First-principles data

Q: What does LDA give for a sheet of In3GaSe3S (-1.2% biaxial strain in its plane) (remark: doubtful)?
A: The electron affinity (EA) is 4.33 eV.

Task: estimate the r²SCAN+D3(BJ)-ATM result for a 2D sheet of gallium selenide (GaSe) (uniaxially strained in-plane by -1.5%, normal to a shortest lattice vector).
Answer: electron affinity (EA) 3.47 eV

Q: What does PBE give for a sheet of PbO2?
A: The electron affinity (EA) is 6.84 eV.

Q: What does r2SCAN give for a sheet of MoO3 (-0.5% uniaxial strain in its plane, at right angles to a shortest lattice vector)?
A: The electron affinity (EA) is 6.75 eV.

Task: estimate the PBEsol result for a sheet of GeS (remark: doubtful).
Answer: electron affinity (EA) 4.06 eV

Task: estimate the HSE06@PBE result for a 2D sheet of BiSb3Se4Te2.
Answer: electron affinity (EA) 4.43 eV

Q: What does PBE give for a 2D sheet of TlGaSSe (remark: doubtful)?
A: The electron affinity (EA) is 4.83 eV.

Q: What does HSE03 give for a 2D sheet of TiSnS2Se2 (lattice fixed to that of HfSnS2Se2) (remark: doubtful: this k-mesh is coarse for a metal)?
A: The electron affinity (EA) is 6.14 eV.